First-principles data

At the mTASK level, CaBiSbO$_6$ (space group P312, trigonal) shows a directional harmonic mean hole mass ⟨1/m$_h$*⟩⁻¹ of 3.997 m_0.
According to LDA, a sheet of Te2As2S (space group R-3m) (2 layers) (remark: doubtful) has a directional harmonic mean hole mass ⟨1/m$_h$*⟩⁻¹ of 0.251 m_0.
At the r2SCAN level, MgCd4S3TeSe (space group Pm) shows a directional harmonic mean hole mass ⟨1/m$_h$*⟩⁻¹ of 0.407 m_0 and a mixing enthalpy with respect to R3m MgCd$_4$S$_3$Se$_2$ and R3m MgCd$_4$S$_3$Te$_2$ of 0.949 meV/atom.
According to r2SCAN, Y$_4$In$_2$O$_9$ (space group Cm, monoclinic) (remark: doubtful) has a directional harmonic mean hole mass ⟨1/m$_h$*⟩⁻¹ of 2.150 m_0.
At the mTASK level, Cd2Mg5ZnTe8 (space group Amm2) shows a directional harmonic mean hole mass ⟨1/m$_h$*⟩⁻¹ of 0.448 m_0.
At the r2SCAN level, Pb4CdSeSTe3 (space group #8) shows a directional harmonic mean hole mass ⟨1/m$_h$*⟩⁻¹ of 0.209 m_0 and a mixing enthalpy with respect to Cm Pb$_4$CdSe$_2$Te$_3$ and Cm Pb$_4$CdS$_2$Te$_3$ of 4.051 meV/atom.
At the r2SCAN+D3(BJ) level, In$_2$Se$_2$S$_3$ (space group C2/m, monoclinic) shows a directional harmonic mean hole mass ⟨1/m$_h$*⟩⁻¹ of 0.371 m_0.
At the r2SCAN level, LaLu$_3$W$_6$O$_{24}$ (space group P1, triclinic) shows a directional harmonic mean hole mass ⟨1/m$_h$*⟩⁻¹ of 4.239 m_0, a median optical transition energy of 8.383 eV and a mixing enthalpy with respect to C2/c La$_2$W$_3$O$_{12}$ and C2/c Lu$_2$W$_3$O$_{12}$ of 7.667 meV/atom.